| compound | space group | theory | remark | result |
|---|---|---|---|---|
| Fe₃Co₄NiGa₂ | No. 160 | PBEsol | the magnetic order is undecided | maximum on-site magnetic moment 2.74 Bohr magnetons; saturation magnetization 1.47 T; absolute DOS spin polarization at E_F 64 %; energetic preference for ferromagnetism over the lowest-lying alternative ordering 4 meV per magnetic atom |
| CuFe(CO3)2 | P-1 | r2SCAN | - | calculated band gap 0.00 eV |
| TaI₄ | No. 12 | r2SCAN+rVV10 | - | D_calc 6.33 g/cm^3; signed distance to the hull of all other phases (positive above) 9 meV per atom; cohesion energy 3.35 eV per atom |
| LiYS2 | R-3m | r2SCANh | - | E_form -2.16 eV per atom |